Calculated properties

Formula & Space group & Theory & Remark & Bulk modulus B$_0$ [GPa] \\
\hline
Mg$_2$Pd$_{10}$Al$_3$Ga & Amm2, no. 38 & PET-OMat-S (machine-learned potential) & - & 130 \\
RbLiSnF$_6$ & P312, no. 149 & SevenNet-l3i5 (machine-learned potential) & - & 26 \\
MoGeSi & P4/mmm & PET-OMat-S (machine-learned potential) & - & 177 \\
FeCoNi$_3$ & R3m, no. 160 & PET-OMat-S (machine-learned potential) & - & 173 \\
PdGeBi & C2/m, no. 12 & DFT-PBEsol & - & 88 \\
PdPb$_2$ & I4/mcm, no. 140 & DFT-r2SCAN & - & 74 \\
Sc3MnAl3Si2 & P-62m & DFT-PBEsol & not the ground state & 109 \\
Ba$_2$As$_5$P & Cm, no. 8 & DFT-PBEsol & - & 41 \\
AgIn$_2$SbTe$_2$ & I$\bar{4}$m2, no. 119 & PET-OMat-S (machine-learned potential) & - & 36 \\
Ti$_8$AlSb$_2$ & C2/m, no. 12 & DFT-PBEsol & - & 113 \\
Sc3Cu2Ga9 & Immm & PET-OMAD-S (machine-learned potential) & - & 87 \\
HfZrTa$_2$Si$_2$ & I4mm, no. 107 & PET-OMat-S (machine-learned potential) & - & 156 \\
La$_6$GaSn$_2$ & P$\bar{6}$2m, no. 189 & PET-OMAD-S (machine-learned potential) & - & 48 \\
Na$_3$TaS$_4$ & I$\bar{4}$2m, no. 121 & SevenNet-0 (machine-learned potential) & - & 22 \\
Co$_6$NiAgCu$_4$ & Cm, no. 8 & MACE-MPA-0 (machine-learned potential) & - & 151 \\
LaY$_3$Ag$_2$ & P4/mmm, no. 123 & DFT-r2SCAN & - & 47 \\